Computed values

Calculations on a surface Ir atom (bonded to 9 Ir, and to F of the adsorbate; level with the adsorbate-free surface's top heavy atom; one of 3 alike) beside reacted ClF3 (split into Cl (on Ir) and 3 × F (on Ir)) on uncovered (111) face of iridium (coverage 0.98 × 10¹⁴ cm⁻²) with PBEsol ΔSCF on r²SCAN+rVV10 geometries (remark: its lab check passed, but had no case like this; other products may be lower) yield a core-level Ir 4f7/2 binding energy (from the Fermi level, calibrated to one measured line) of 60.95 eV and a core-level Ir 4f7/2 binding-energy shift (relative to the substrate's own line) of 0.14 eV.